Simulation summary

| Compound | System | Theory | Remark | Defect transition level above the valence band of Al0.25Ga0.75N for charge -1 → -2, without lattice relaxation after the transition [eV] | Ionic relaxation energy in charge state -2 after a vertical transition from charge state -1 [eV] | Configuration coordinate displacement ΔQ for the -1/-2 transition [amu^½ Å] |
|---|---|---|---|---|---|---|
| V_Al near the Si3N4/Al0.25Ga0.75N interface on the polar faces of Al0.25Ga0.75N | 1.4 Å into the Al0.25Ga0.75N from interface 2, the N face, (000-1), of Al0.25Ga0.75N against Si3N4, at a site bonded to 4 N | HSE06 hybrid DFT | one site in one model; includes a wider rearrangement of the stack; not converged with the cell's size; this method missed its lab check; includes rebonding | 3.76 | 1.71 | 18.2 |